First-principles data

compound & space group & case & method & V_Ag hopping barrier E_mig for the easiest percolating pathway at the HSE06 level [eV] \\
\hline
AgBI4 & I-4, #82 & ion: Ag, by: vacancy, directions: 1 & a search for hops corrected in HSE06 (with a learned potential, which alone relaxed some or all structures) & 0.44 \\